Calculated properties

hexagonal Ni$_{2}$Ge (P6$_{3}$/mmc, no. 194) by GGA-PBE → atomic volume 12.0 Å³ per atom
monoclinic ScRh$_{6}$C$_{2}$Se$_{2}$ (Pm, no. 6), +3% equibiaxial strain in (010), other strain components zero by GGA-PBEsol → near-Fermi-level density of states (DOS, window half-width ≈ 0.4 eV) 0.637 states/eV per atom, mean biaxial stress (tension positive) 7.319 GPa